Calculated properties

Calculations on a tetragonal Ga2SiS(110) slab (I-42d) with r²SCAN+rVV10 yield a surface energy of 0.89 J/m2.
Calculations on a monoclinic Fe5Pd7(40-1) slab (C2/m) with r²SCAN yield a surface energy of 1.65 J/m2.
With r²SCAN+rVV10, we obtain for the (0001) surface of HgGa4As4S (R3m) (remark: may be polar) a surface energy of 0.93 J/m2.
With r²SCAN, we obtain for an orthorhombic CuNi3O6(110) slab (Cmmm) a surface energy of 1.18 J/m2.
Calculations on the (100) surface of GdYV2O8 (I-4m2) with r²SCAN+U yield a surface energy of 0.63 J/m2.
Calculations on the (20-25) surface of Ag6Zn7 (R-3m) with r²SCAN yield a surface energy of 1.09 J/m2.
With r²SCAN, we obtain for a tetragonal Tl2MnSnTe4(100) slab (I-42m) a surface energy of 0.18 J/m2.
Calculations on an orthorhombic YFe2Al10(021) slab (Cmcm) (non-spin-polarized) with LDA yield a surface energy of 1.64 J/m2.
With r²SCAN, we obtain for an orthorhombic YMnO3(301) slab (remark: may be polar) a surface energy of 1.32 J/m2.
With r²SCAN+rVV10, we obtain for the (131) surface of Ag2S3 (Fdd2) a surface energy of 0.39 J/m2.
With r²SCAN, we obtain for a trigonal YAlTeO6(10-11) slab (P-31c) (remark: may be polar) a surface energy of 1.59 J/m2.
With r²SCAN, we obtain for a tetragonal Na3PS4(110) slab (remark: perhaps lowered by a distortion) a surface energy of 0.34 J/m2.